Computed values

Ru4PtGa5 (space group P4/mmm), 99Ru Mössbauer spectrum; r²SCAN; mean isomer shift against Ru metal: -0.60 mm/s
Zn3RuMg (space group P2/m), 99Ru Mössbauer resonance; r²SCAN; mean isomer shift against Ru metal: -0.59 mm/s
InRu5Hf2B2 (space group P4/mbm), 99Ru Mössbauer resonance; r²SCAN; mean isomer shift against Ru metal: -0.28 mm/s
VRu2Ir (space group Amm2), 99Ru Mössbauer spectrum; r²SCAN; mean isomer shift against Ru metal: 0.01 mm/s
V4Ru5Zn (space group P4/mmm), 99Ru Mössbauer spectrum; r²SCAN; mean isomer shift against Ru metal: -0.02 mm/s
In2Ru3Nb2 (space group R-3m), 99Ru Mössbauer resonance; r²SCAN; mean isomer shift against Ru metal: -0.20 mm/s
Al2Ru3Si3 (space group P-1), 99Ru Mössbauer resonance; r²SCAN; mean isomer shift against Ru metal: -0.35 mm/s
Ru3Mn5 (space group Cmmm), 99Ru Mössbauer resonance; r²SCAN; mean isomer shift against Ru metal: -0.05 mm/s
Ru2FeV3 (space group Cmmm), 99Ru Mössbauer resonance; r²SCAN; mean isomer shift against Ru metal: 0.16 mm/s
Sn2Ru2La7 (space group Imm2), 99Ru Mössbauer resonance; r²SCAN; mean isomer shift against Ru metal: 0.20 mm/s
Ru5MgSi4 (space group P4/mmm), 99Ru Mössbauer resonance; r²SCAN; mean isomer shift against Ru metal: -0.43 mm/s
Zr6CrRu5 (space group Immm), 99Ru Mössbauer spectrum; r²SCAN; mean isomer shift against Ru metal: -0.03 mm/s
HfRuSi (space group Ima2), 99Ru Mössbauer spectrum; r²SCAN; mean isomer shift against Ru metal: -0.24 mm/s
Al5GaRu6 (space group Immm), 99Ru Mössbauer resonance; r²SCAN; mean isomer shift against Ru metal: -0.41 mm/s
Fe4Ru8GaSi3 (space group R-3m), 99Ru Mössbauer spectrum; r²SCAN; mean isomer shift against Ru metal: -0.40 mm/s
Ru6Zr5Mg (space group Immm), 99Ru Mössbauer resonance; r²SCAN; mean isomer shift against Ru metal: -0.11 mm/s